| Crystal | Space group | System | Theory | Remark | Result |
|---|---|---|---|---|---|
| bare α-Al2O3(0001) | - | surface Al atom (bonded to 3 O, and to Cl of the adsorbate; 0.2 Å above the adsorbate-free surface's top heavy atom) beside intact adsorbed SiCl4, coverage 0.73 per nm² | r²SCAN ΔSCF on r²SCAN+rVV10 geometries | its lab check passed, but had no case like this; its calibration, in a metal, may not carry over; at best metastable, as a reacted form is lower | core-level Al 2p3/2 binding energy (from the vacuum level of the adsorbate-free surface, calibrated to one measured line) 78.81 eV |
| substitutional Ge at a site 3.0 Å below the Ru(10-10) surface | - | - | rev-vdW-DF2 | - | height of Ge above the clean surface's top atoms -3.05 Å; displacement of Ge from the lattice site 0.05 Å; distance from Ge to the nearest Ru 2.66 Å; Bader charge of Ge 0.29 e; largest displacement of a host atom 0.04 Å |
| In impurity at the Sigma 3 (111) symmetric tilt boundary about [1-10] in bcc Mo | - | solute at the most compressed Mo site of the GB, 1 atom per 0.69 nm² | r2SCAN | this method missed its lab check | segregation energy from a substitutional site in bulk Mo (negative if bound) -0.10 eV |
| Si | Fd-3m, No. 227 | ordered In-for-Si substitution (1 per 16 Si sites), charge-neutral Si15In cell with F-43m symmetry, sheared on the (111) plane in the [11-2] direction, remaining stresses relaxed to zero | r2SCAN | not checked against measurements; earlier instabilities weren't tested | ideal shear strength (first peak of the true stress) 7.52 GPa; engineering shear strain at the peak stress 31.5 %; change in the ideal shear strength from the pure host's -20.4 % |
| CFCCF⁺ formation from gas-phase C3F3 (e⁻ + C3F3 → CFCCF⁺ + F + 2e⁻) | - | parent molecule: trifluoropropargyl radical | ωB97M-V//ωB97X-D3(BJ) | not checked against measurements | thermochemical threshold energy at 0 K 13.60 eV |
| gaseous Ga(NCO)2⁺ | - | singlet, cation of: bis(isocyanato)gallium | ωB97X-D3(BJ) | - | zero-point energy 0.746 eV; lowest harmonic wavenumber 21 cm-1; highest harmonic wavenumber 2418 cm-1 |
| CH2NH adsorbed on Sc/Si-terminated ScSi(010) (axes c < a < b) | - | - | rev-vdW-DF2 | - | shortest bond from adsorbate C to surface Sc 2.23 Å; shortest bond from adsorbate N to surface Sc 2.01 Å; C-H bond length within the adsorbate 1.13 Å; C-N bond length within the adsorbate 1.41 Å; N-H bond length within the adsorbate 1.02 Å |
| Al(CH3CH(CH2)CH3)(EtCp) adsorbed on Al-terminated RuAl(100) | - | - | rev-vdW-DF2 | - | shortest bond from adsorbate Al to surface Ru 2.51 Å; shortest bond from adsorbate Al to surface Al 2.53 Å; shortest bond from adsorbate C to surface Al 2.12 Å; longest Al-C bond length within the adsorbate 2.16 Å; longest C-C bond length within the adsorbate 1.60 Å |
| tetragonal ZrO2 | - | fluorine at an interstitial site (F(i)) | r²SCAN with HSE06 band edges | a lower state may be missing; the host's gap may be too narrow; the carriers probably lie mostly on the host's atoms | transition level above valence band (+3/+1) 1.45 eV; transition level below conduction band (+3/+1) 4.26 eV; transition level above valence band (+1/-1) 1.96 eV; transition level below conduction band (+1/-1) 3.75 eV |
| bare W(110) | - | pyridine adsorbed, 1.13 nm² cell, gas at 10 Pa | transition-state theory on optB88-vdW//r²SCAN+rVV10 | not checked against measurements | log10 of the equilibrium fractional coverage by the intact molecule, ignoring reactions (250 °C) 0.0 |
| cross-layer Cl_SeV_Se complex in suspended monolayer 2H-WSe2 | - | - | r²SCAN+rVV10 | not checked against measurements | binding energy (positive if they attract) (between neutral defects) 0.72 eV |
| a-Si3N4 with 4.3 NH2/nm² and 4.3 NH/nm² | - | reaction N-H* + Si2Cl6 → N-Si(SiCl3)Cl2* + HCl, 10 Pa gas pressure, 1.16 nm² cell | transition-state theory on r²SCAN+rVV10 | this method missed its lab check on sticking probabilities; its edge-sharing tetrahedra may be unusually reactive; one patch of a glass that a learned potential made; the adsorbed by-product has given its proton to another atom; the slab has a lower form | log10 of the reverse rate constant in s⁻¹ (250 °C) 6.3 |
| ZrCo2Si2 | I4/mmm | (001) top surface, current along [100], single crystal with fully diffuse surfaces | r²SCAN + a Boltzmann size-effect model | not checked against measurements; its bulk resistivity comes from a calculation that missed its lab check | thin-film resistivity at 295 K (5 nm thick) 35.6 μΩ cm; thin-film resistivity at 295 K (10 nm thick) 27.4 μΩ cm; thin-film resistivity at 295 K (20 nm thick) 22.4 μΩ cm |
| monoclinic Hf0.5Zr0.5O2, space group P21/c, with Ca on 6.25% and Nb on 12.5% of cation sites | - | 0 GPa, Hf13Zr13Nb4Ca2O64 quasirandom supercell, single configuration | HSE06 | - | mean static permittivity (at fixed strain) 19.6; lowest principal static permittivity (at fixed strain) 16.1; middle principal static permittivity (at fixed strain) 20.4; highest principal static permittivity (at fixed strain) 22.3 |
| CoSi2 | Fm-3m, No. 225 | free-standing [100] nanowire (d = 0.85 nm), wire stoichiometry Co8Si16, 24 atoms in the 1D unit cell, temperature 300 K, axial current flow | PBEsol on rescaled r²SCAN geometries | not checked against measurements; functionals differ widely on its moments | ballistic conductance 2.91 G₀; ballistic conductance per cross-sectional area 0.400 ×10¹⁵ S/m²; ratio to the bulk's ballistic conductance per area 0.496; ratio to the bulk's conductivity (at the same constant relaxation time) 0.169 |
| the gas-phase ion-pair formation e⁻ + BH(NH2)2 → BH(NH2)⁺ + NH2⁻ + e⁻ | - | - | r²SCAN-D4//ωB97X-D3(BJ) | not checked against measurements | thermochemical threshold energy at 0 K 11.79 eV |
| the gas-phase dissociative ionization e⁻ + NMe2Pr → (CH3)2NCH2CH2⁺ (rearranged) + CH3 + 2 e⁻ | - | parent molecule: N,N-dimethylpropylamine | PBE0-D3(BJ)//ωB97X-D3(BJ) | - | thermochemical threshold energy at 0 K 8.39 eV |
| TiN | Fm-3m, No. 225 | unsupported (110) film with a thickness of 0.45 nm, made, 3-layer slab | r2SCAN | - | relaxed interlayer spacing (layers 1 and 2 from the top) 1.406 Å; relaxed interlayer spacing (layers 2 and 3 from the top) 1.406 Å |
| Hf,C-codoped wurtzite Al0.75Sc0.25N with 8.33% of the cation sites occupied by Hf and 8.33% of the anion sites by C | - | 0 GPa, one Al32Sc12Hf4C4N44 quasirandom supercell, lowest of the unconstrained ferroelectric switching paths found, 48 formula units | HSE06 on r²SCAN+rVV10 geometries | not checked against measurements | switching barrier 58.9 meV per formula unit |
| amorphous InGaZnO4 of low density (5.53 g/cm³) | - | In atom (neighbours O at 2.09, 2.17, 2.20, 2.23 and 2.56 Å; nearest metal Ga at 2.95 Å; 1.97 Å from the defect) at an O vacancy (charge +1; the missing O was bonded to 2 In and 1 Ga; nearest metals In at 2.0 Å, Ga at 2.0 Å, In at 2.7 Å, Ga at 2.9 Å and Zn at 3.3 Å) | r2SCAN | not checked against measurements; a learned potential made the glass; this method's Ga and In couplings were 30 to 70% too small in two measured radicals; the isotropic part lacks core polarization; this form is never the stable one in HSE06 | isotropic ¹¹⁵In hyperfine coupling 1436 MHz; principal ¹¹⁵In hyperfine value (smallest in size) 1369 MHz; principal ¹¹⁵In hyperfine value (middle in size) 1374 MHz; principal ¹¹⁵In hyperfine value (largest in size) 1564 MHz |
| short-circuited Mo(110)/Hf0.5Zr0.5O2(001)/Mo(110) capacitor with a polar Pca2_1 film | - | 10-cation-layer monodomain ordered-alloy film, abrupt interfaces, body-centered cubic molybdenum strained to match, cubic fluorite as the polarization reference | RPBE on r²SCAN+rVV10 geometries | not checked against measurements | out-of-plane electric field in the film (negative if it opposes the polarization) -0.8 MV/cm |
| hydrogenated amorphous carbon (a-C:H) with 36% H (modelled as C96H54) | - | one He atom, at one cell's lowest site, centred 2.48 Å from the nearest atom of the undisturbed glass, closest contact He to H 2.50 Å, at rest | r²SCAN+rVV10 | the glass is a bond-switching model | harmonic wavenumber of the guest with the glass held still (highest mode) 180 cm-1; harmonic wavenumber of the guest with the glass held still (2nd highest mode) 120 cm-1 |
| amorphous indium zinc oxide (In:Zn = 1:5 in atomic ratio) with interstitial hydrogen | - | mean over 10 sites with 2 Zn around the site, Fermi level at the conduction band minimum, against ½H2 | HSE06 | a learned potential made the glass; not checked against measurements | formation energy (charge -1, counting only the hydride at -1) 1.18 eV |
| 3C-SiC | F-43m | Na on Si's site, neutral, 3 unpaired electrons | PBEsol (partly with r²SCAN force constants) + T-matrix and Boltzmann transport | the same calculation in r2SCAN missed its lab check; leaves out scattering by the defect's spin or reorientation; may not be converged in the phonon mesh; the change in the bonds probably reaches beyond the atoms calculated; from a small supercell, whose images affect the defect strongly | threshold defect concentration (lowering the lattice thermal conductivity at 300 K by 10%) 2.8e+18 cm⁻³; threshold defect concentration (lowering the lattice thermal conductivity at 300 K by 50%) 5.9e+19 cm⁻³ |
| bare Ir(111) | - | N atom (in H3N2; bonded to 2 H and N, and to Ir of the surface) of the adsorbed product of the step N2H4 → NHNH2* + H* (N2H4 dissociates at a bond to H), coverage 0.98 per nm² | r²SCAN ΔSCF on r²SCAN+rVV10 geometries | the product may have lower forms | core-level N 1s binding energy (from the Fermi level, calibrated to one measured line) 400.76 eV |
| monoclinic (P21/c) Hf0.5Zr0.5O2 with Al on 6.25% of the cation sites and compensating vacancies on 1.56% of the O sites | - | clamped to the polar phase's (111) plane at +1% biaxial strain, in its own lowest orientation, one quasi-random Hf15Zr15Al2O63 cell | PBEsol | not checked against measurements; the monoclinic phase is strongly distorted | mean optical permittivity 5.03 |
| amorphous HfO2 on amorphous In2O3 | - | O atom (bonded to 3 In at 2.06 to 2.13 Å; 3.1 Å from the defect's centre; 2.8 Å into the amorphous In2O3 from the interface) at an O vacancy with added NH (charge 0; 1.0 Å into the amorphous In2O3 from the interface) in a stack | HSE06 ΔSCF | atoms' shifts narrowly missed their lab check; one small model of the interface | core-level O 1s binding-energy shift (relative to the mean line inside the amorphous In2O3 without the defect) 0.06 eV |
| gaseous MoCl5(NHMe2)⁺ | - | singlet, cation of: pentachloro(dimethylamine)molybdenum | ωB97X-D3(BJ) | a ground state's spin is unsure | largest Cl-Mo-N angle 174 degrees |
| Lu adatom on Al-terminated L12 Al3Lu(110) | - | most stable bulk-truncated termination | RPBE + transition-state theory with r²SCAN vibrations | the same calculation in r2SCAN missed its lab check on pure metals' adatoms; its lowest form is Lu on Al's site plus Al adatom; a lower path may exist; this ideal face wouldn't be stable in equilibrium | log10 of the defect's own diffusion coefficient in cm²/s at 300 °C (along [001]) -9.5; log10 of the surface mass-transport diffusivity δD in cm³/s at 100 °C (along [001], stoichiometric crystal) -29.5; log10 of the surface mass-transport diffusivity δD in cm³/s at 300 °C (along [001], stoichiometric crystal) -22.0; log10 of the surface mass-transport diffusivity δD in cm³/s at 400 °C (along [001], stoichiometric crystal) -20.0 |
| gaseous GeMe3(OH) | - | name: hydroxytrimethylgermane | ωB97X-D3(BJ) | - | zero-point energy 3.367 eV |
| In-Ga-Zn oxide (amorphous, 3:1:2 metal atomic ratio) | - | In atom (bonded to 4 O; 3.80 Å from the defect) at an O vacancy (charge 0; the missing O was bonded to 3 In; nearest metals In at 1.3 Å, In at 1.9 Å, In at 2.6 Å, In at 3.6 Å and Zn at 3.8 Å) | r2SCAN | not checked against measurements; a learned potential made the glass; with the core hole its sign may differ | initial-state In 1s binding-energy shift (relative to its element's mean in the defect-free film) 0.12 eV; initial-state In 1s binding-energy shift (relative to the same atom without the defect) 0.04 eV |
| substrate-free TiO2 film (tetragonal rutile, P42/mnm) with (001) orientation and 3 layers of cations | - | both faces clean, not allowed to lower its symmetry | one-shot HSE06 on r²SCAN+rVV10 orbitals and geometries | not checked against measurements; keeps its phase only while its symmetry is held; the k-mesh can miss a band edge | ionisation energy (mean of both faces) 6.38 eV |